| Formula | Space group | Theory | Compression modulus [GPa] | expt. |
|---|---|---|---|---|
| ThPd6O8 | Fm-3m, No. 225 | r²SCAN | 154 | - |
| Ir2Mg3 | I4/mmm, No. 139 | GGA-PBEsol | 106 | - |
| silica | C2, No. 5 | r²SCAN | 17 | SiO2 (amorphous, fused quartz): bulk modulus 36.9 GPa (293 K) |
| Al4Ir | C2/m, No. 12 | r²SCAN | 117 | - |